First-principles data

When an O atom (neighbours Ga at 1.85 Å (which has 4 O), In at 2.19 Å (6 O), In at 2.23 Å (6 O), In at 2.63 Å (6 O); 3.93 Å from the defect) at an O vacancy (charge +2; the missing O was bonded to 2 Ga and 1 Zn; nearest metals Ga at 2.3 Å, Zn at 2.4 Å, Ga at 2.4 Å, Ga at 3.1 Å and In at 3.5 Å) in InGaZnO4 in the amorphous state (1 eV broadening, energy scale calibrated to ZnO's measured peak) is calculated with r2SCAN with half a core hole (remark: not checked against measurements; a learned potential made the glass), the peak cross-section of the O K-edge absorption (1st of 5 peaks) is 1.17 Mb, the peak cross-section of the O K-edge absorption (2nd of 5 peaks) is 0.93 Mb, the peak cross-section of the O K-edge absorption (3rd of 5 peaks) is 0.99 Mb, the peak cross-section of the O K-edge absorption (4th of 5 peaks) is 0.68 Mb and the peak cross-section of the O K-edge absorption (5th of 5 peaks) is 0.44 Mb.

When an N atom (bonded to 2 C) of gaseous N,N'-diisopropylformamidine (HiPr-fmd) (isolated molecule) is calculated with r2SCAN ΔSCF on r2SCAN+rVV10 geometries, the core-level N 1s binding energy (from the vacuum level, calibrated to one measured line) is 403.06 eV, the core-level N 1s binding-energy shift (relative to N bonded to 3 H in gaseous NH3) is -2.46 eV, the initial-state part of the N 1s shift (relative to N bonded to 3 H in gaseous NH3) is -0.53 eV and the final-state (screening) part of the N 1s shift (relative to N bonded to 3 H in gaseous NH3) is -1.93 eV.

When the polar Pca2₁ phase of ZrO2 with 6.25 cat.% Lu and compensating vacancies on 1.56% of O sites ((111) film at -2% biaxial strain, one quasi-random Zr30Lu2O63 cell, single domain, axis 1 the long one and 3 along the polarization as counted from fluorite) is calculated with r2SCAN (remark: not checked against measurements), the elastic constant C11 is 387 GPa, the elastic constant C22 is 390 GPa, the elastic constant C33 is 387 GPa, the elastic constant C23 is 136 GPa, the elastic constant C13 is 130 GPa and the elastic constant C12 is 166 GPa.

We ran PBEsol on CdHfO3 perovskite (stress-free, space group R3c, pseudocubic axes a ≤ b ≤ c) (remark: the same calculation in r2SCAN+rVV10 missed its lab check) and found that its soft-mode frequency along a is 174 cm-1, its soft-mode frequency along b is 174 cm-1, its soft-mode frequency along c is 175 cm-1, its soft-mode share of the ionic permittivity along a is 0.11, its soft-mode share of the ionic permittivity along b is 0.11 and its soft-mode share of the ionic permittivity along c is 0.15.

When the initial uptake of bis(tert-butylimido)bis(dimethylamido)molybdenum with no inhibitor on bare Mo(110) versus β-Si3N4(0001) with 6.0 OH and 6.0 NH per nm² (precursor at 10 Pa) is calculated with transition-state theory on r2SCAN+rVV10 (no better than guessing on published processes) (remark: this method missed its lab check on sticking probabilities; first steps on ideal surfaces, not a film's selectivity; the slab has a lower form; this approach missed its lab check on selectivity; uptake on Mo(110) may be too high), the log10 of the uptake rate on Mo(110) over that on hydroxylated Si3N4 (150 °C) is 0.0, the log10 of the uptake rate on Mo(110) over that on hydroxylated Si3N4 (250 °C) is 0.3 and the log10 of the uptake rate on Mo(110) over that on hydroxylated Si3N4 (350 °C) is 1.3.

We ran HSE06 on an O vacancy in amorphous In-Ga-Zn oxide (In:Ga:Zn = 1:1:4) (156-atom sample no. 4) (remark: a learned potential made the glass; not checked against measurements; the highest saddle's energy is only estimated) and found that its long-range migration barrier from the deepest site (charge +2) is 1.62 eV.

We ran transition-state theory on r2SCAN+rVV10 on the reaction O-H* + ZrCp(NMe2)3 → O-Zr(C5H5)(NMe2)2* + HNMe2 (ZrCp(NMe2)3 = (cyclopentadienyl)tris(dimethylamido)zirconium) on a-HfO2 with an OH site density of 6.7 sites/nm² (1.19 nm² cell, gas at 10 Pa) (remark: this method missed its lab check on sticking probabilities; an upper limit; no saddle was found; one patch of a glass that a learned potential made) and found that its log10 of the reaction probability per collision (250 °C) is 0.0.

When the gas-phase dissociation Sn(tBu) → Sn + tBu is calculated with ωB97M-V//ωB97X-D3(BJ) (remark: not checked against measurements; an atom's spin-orbit lowering may be too small), the bond dissociation energy at 0 K is 1.75 eV.

We ran B3LYP-D4/C-PCM on the second transition state in the aqueous cleavage of the Si-C bond of Si(OH)F2-CH2SiH3 (a cluster model of SiC or SiCO) by HF2⁻ (3 further explicit waters, etchant at 1 mol/L, associative path; at this point: Si-O breaks and H transfer) and found that its Si-C distance (bond to the leaving group) is 1.870 Å and its magnitude of the imaginary frequency is 94 cm-1.

When one CH4 molecule in densified form of amorphous SiO2 (at one cell's bottleneck, in a ring of 8 Si and 8 O atoms, centred 1.65 Å from the nearest atom of the undisturbed glass, closest contact H to O 1.94 Å, at the transition state) is calculated with r2SCAN+rVV10 (remark: the glass is a bond-switching model), the Bader charge of the molecule is 0.00 e, the longest bond length in the molecule is 1.087 Å, the largest displacement of an atom of the glass is 1.08 Å, the strain energy of the glass is 1.25 eV and the strain energy that stays once the gas is removed is 0.08 eV.

We ran ωB97M-V//ωB97X-D3(BJ) on gaseous SnOI2 (name: diiodooxotin) and found that its change in the cation's energy on relaxing from the neutral's geometry is -0.41 eV and its change in the anion's energy on relaxing from the neutral's geometry is -1.26 eV.

We ran HISS on a vacancy–vacancy defect pair (V_N–V_Si) in β-silicon nitride (on the N site with 3 Si neighbours at a mean 1.74 Å, net spin 1 μB at charge 0 and 0 μB at charge -1, in a metastable form at charge 0) (remark: this method missed its lab check) and found that its transition level above valence band (0/-1) is 1.74 eV and its transition level below conduction band (0/-1) is 4.89 eV.

We ran r2SCAN+rVV10 on sub-stoichiometric tetragonal ZrO2 (P42/nmc) with 1.56% uncompensated vacancies on O sites (stress-free, Zr32O63 cell) and found that its effective coordination number of Zr is 6.6, its mean bond length of Zr is 2.156 Å, its effective coordination number of O is 3.3 and its mean bond length of O is 2.155 Å.

When an extra N atom in amorphous WN (mean over cells, most stable site half filled in equilibrium with ideal N2 gas) is calculated with PBEsol on rescaled r2SCAN geometries (remark: not checked against measurements; a cell of the glass isn't fully settled; a learned potential made the glass), the log10 of the gas pressure in bar (25 °C) is -15.7, the log10 of the gas pressure in bar (100 °C) is -10.6 and the log10 of the gas pressure in bar (400 °C) is -1.8.

We ran HSE06 on an O vacancy near the interface of nitrided SiO2 on the polar faces of 4H-SiC (0.9 Å into the amorphous SiO2 from interface 1, the Si face, (0001), of 4H-SiC against nitrided SiO2, at a site bonded to 2 Si) (remark: one site in one model) and found that its net spin moment (charge state 0) is 0.00 μB and its shortest distance across the vacancy, Si-Si (charge state 0) is 2.45 Å.

We ran r2SCAN on an In atom (bonded to 6 O at 2.13 to 2.24 Å) in amorphous mixed oxide of indium, gallium and zinc in the atomic proportions 3:1:2 (defect-free, quenched sample 2) (remark: such values missed their lab check, which had only other elements; a learned potential made the glass) and found that its quadrupole coupling C_Q of ¹¹⁵In is 61 MHz and its field-gradient asymmetry η is 0.32.